r2SCAN predicts that Y3PtAu2In3 (10-10) in P-62m, #189 (13.3 Å thin film) has a surface formation energy of 1.4 J m-2.
r2SCAN gives Na3GaI4 (100) in I4/mmm, #139 (12.8 Å thin film) a surface formation energy of 0.1 J m-2.